According to DFT-r2SCAN, Si$_{2}$CGe (space group Pmn2$_{1}$) has a density of states within about 0.4 eV of the Fermi energy of 0.106 states/eV per atom.
According to DFT-r2SCAN, an Al atom occupying a Sn lattice site (next to 4 Sn) in ordered Sn$_{0.3}$Si$_{0.7}$ (space group I$\bar{4}$m2) (Al doping level: 16.7%) has a density of states within about 0.4 eV of the Fermi energy of 0.119 states/eV per atom.
According to DFT-PBEsol, NaCu4S2O2 (space group P3m1) has a density of states within about 0.4 eV of the Fermi energy of 0.337 states/eV per atom.
According to optB88-vdW, an I atom occupying a S lattice site in Janus PtSSe (space group P3m1) (1 in every 9 substituted) has a density of states within about 0.4 eV of the Fermi energy of 0.236 states/eV per atom.
According to DFT-PBEsol, a neutral Ta-site vacancy in Ga$_{4}$Ta$_{2}$ScYAs$_{4}$ (space group C222) (supercell of 24 atoms) has a density of states within about 0.4 eV of the Fermi energy of 0.480 states/eV per atom.
According to DFT-r2SCAN, MgLi$_{2}$ (space group Cmcm) has a density of states within about 0.4 eV of the Fermi energy of 0.453 states/eV per atom.
At the rev-vdW-DF2 level, a neutral O interstitial in MoTiTe$_{4}$ (space group P$\bar{6}$m2) (supercell of 24 atoms) shows a density of states within about 0.4 eV of the Fermi energy of 0.518 states/eV per atom.
According to DFT-PBEsol, Nb$_{2}$HfCN$_{2}$ (space group P$\bar{3}$m1) has a density of states within about 0.4 eV of the Fermi energy of 0.361 states/eV per atom.
At the DFT-PBEsol level, a Zn atom occupying an Al lattice site in AlCdTi$_{4}$C$_{2}$ (space group P$\bar{6}$m2) (1 in every 4 substituted) shows a density of states within about 0.4 eV of the Fermi energy of 0.584 states/eV per atom.
According to DFT-PBE, NbTi$_{6}$N$_{7}$ (space group R$\bar{3}$m) has a density of states within about 0.4 eV of the Fermi energy of 0.434 states/eV per atom.
At the vdW-DF-C09 level, a neutral W antisite on the Ta site in Al$_{6}$WTa (space group P4/mmm) (supercell of 32 atoms) (remark: doubtful: the cells may differ in a second way, such as a distortion that only some of them made, so their differences needn't come from the stated change) shows a density of states within about 0.4 eV of the Fermi energy of 0.373 states/eV per atom.
At the DFT-PBEsol level, SnAuAg$_{2}$ (space group P3m1) (remark: doubtful) shows a density of states within about 0.4 eV of the Fermi energy of 0.313 states/eV per atom.
According to DFT-r2SCAN, a B atom occupying a C lattice site in Ti$_{3}$C$_{2}$Ge (space group P6$_{3}$/mmc) (B doping level: 25%) (remark: doubtful: the average over energy may be far from the value at the Fermi level itself, and can even change the other way) has a density of states within about 0.4 eV of the Fermi energy of 0.342 states/eV per atom.
According to DFT-PBEsol, a neutral W antisite on the Nb site in W$_{2}$NbCN$_{2}$ (space group P$\bar{6}$m2) (supercell of 24 atoms) has a density of states within about 0.4 eV of the Fermi energy of 0.320 states/eV per atom.
At the DFT-r2SCAN level, a neutral Sr-site vacancy in distrontium cuprate (space group Immm) (supercell of 30 atoms) (remark: doubtful: the average over energy may be far from the value at the Fermi level itself, and can even change the other way) shows a density of states within about 0.4 eV of the Fermi energy of 0.127 states/eV per atom.
At the DFT-PBEsol level, GaB$_{5}$Sb$_{3}$As$_{3}$ (space group Cm) shows a density of states within about 0.4 eV of the Fermi energy of 0.073 states/eV per atom.
At the vdW-DF-cx level, a neutral Br-site vacancy in IrRuBr$_{6}$ (space group P$\bar{3}$1m) (supercell of 24 atoms) shows a density of states within about 0.4 eV of the Fermi energy of 0.516 states/eV per atom.
According to DFT-PBEsol, VNb$_{2}$Si$_{6}$ (space group C222) has a density of states within about 0.4 eV of the Fermi energy of 0.371 states/eV per atom.
At the rSCAN level, CoAuAs$_{2}$ (space group P$\bar{3}$m1) shows a density of states within about 0.4 eV of the Fermi energy of 0.629 states/eV per atom.
At the r²SCAN+rVV10 level, InP3 (space group R-3m) (remark: doubtful) shows a density of states within about 0.4 eV of the Fermi energy of 0.103 states/eV per atom.
According to DFT-PBE, a neutral Mo-site vacancy (site 1 of 2) in molybdenum mononitride (space group P6$_{3}$/mmc) (biaxial ε$_{∥}$ = -1% on (0001), 32 atoms/cell) has a density of states within about 0.4 eV of the Fermi energy of 0.397 states/eV per atom.
At the DFT-PBE level, a neutral Fe-site vacancy (next to 8 Fe and 4 Ni) in Ni$_{2}$Fe$_{3}$ (space group C2/m) (supercell of 30 atoms) shows a density of states within about 0.4 eV of the Fermi energy of 0.978 states/eV per atom, a DOS spin polarization near E$_{F}$ of -44.35 %, a total spin moment m$_{s}$ of the cell of 51.86 μ_B and a largest local spin magnetic moment μ$_{spin}$ of 2.715 μ_B.
At the BLYP level, LiBC$_{5}$ (space group Amm2) shows a density of states within about 0.4 eV of the Fermi energy of 0.024 states/eV per atom.
According to DFT (LDA), Sn$_{2}$CuAgNi$_{4}$ (space group P4/mmm) has a density of states within about 0.4 eV of the Fermi energy of 0.537 states/eV per atom.